DFT results

Calculations on the close-packed step with a triangular microfacet (type B) between (111) terraces of nickel disilicide (NiSi2) (fluorite structure, unreconstructed, terrace ending in a whole Si-Ni-Si layer, one layer high, from the vicinal (331) surface with terraces 7.7 Å wide, third lowest-energy edge termination in PBEsol at midway chemical potentials, whose least coordinated atom is Si with 4 neighbours, with 1 more Si atom per period than the crystal and its terraces would have) with LDA on rescaled PBEsol geometries (remark: such dipoles came out smaller than the few measured ones) yield a step dipole moment per period (positive if it lowers the work function) of -0.316 D. With RPBE on rescaled PBEsol geometries, we obtain for the ledge along [001] on the (110)-oriented surface of metallic silver (Ag) (Fm-3m) (non-reconstructed (650) vicinal slab, 1 ML step height, 15.8 Å terrace width) (remark: rough, as it depends on the slab's thickness; such dipoles came out smaller than the few measured ones) a step dipole moment per period (positive if it lowers the work function) of 0.056 D. With RPBE on rescaled PBEsol geometries, we obtain for the ledge along [001] on the (110)-oriented surface of wolfram (W) (Im-3m) (non-reconstructed (310) vicinal slab, 1 ML step height, 4.5 Å terrace width) (remark: such dipoles came out smaller than the few measured ones) a step dipole moment per period (positive if it lowers the work function) of 0.310 D. With r²SCAN+rVV10 on rescaled PBEsol geometries, we obtain for the ledge along [001] on the (110)-oriented surface of copper (Cu) (Fm-3m) (non-reconstructed (650) vicinal slab, 1 ML step height, 13.9 Å terrace width) (remark: rough, as it depends on the slab's thickness; such dipoles came out smaller than the few measured ones) a step dipole moment per period (positive if it lowers the work function) of 0.000 D. With r²SCAN+rVV10 on rescaled PBEsol geometries, we obtain for the A-type step on the (111) surface of cobalt disilicide (CoSi2) (CaF2-type, no reconstruction, vicinal (335) with 11.9 Å wide terraces ending in a complete Si-Co-Si trilayer, step one trilayer high, lowest-energy edge (PBEsol, mid-range μ), minimum edge CN = 5 on Si, +1 Si per period vs. bulk plus terraces) (remark: such dipoles came out smaller than the few measured ones) a step dipole moment per period (positive if it lowers the work function) of 0.310 D. Calculations on the step along [1-10] on the (110) surface of Ta (Im-3m) (unreconstructed, one layer high, from the vicinal (3 3 -2) surface with terraces 4.9 Å wide) with PBEsol (remark: such dipoles came out smaller than the few measured ones) yield a step dipole moment per period (positive if it lowers the work function) of 0.547 D. Calculations on the open step along [11-2] on the (111) surface of Ir (Fm-3m) (unreconstructed, one layer high, from the vicinal (132) surface with terraces 5.4 Å wide) with LDA on rescaled PBEsol geometries (remark: such dipoles came out smaller than the few measured ones) yield a step dipole moment per period (positive if it lowers the work function) of 0.327 D. With LDA on rescaled PBEsol geometries, we obtain for the step along [001] on the (110) surface of Mo (Im-3m) (unreconstructed, one layer high, from the vicinal (210) surface with terraces 6.6 Å wide) (remark: such dipoles came out smaller than the few measured ones) a step dipole moment per period (positive if it lowers the work function) of 0.265 D.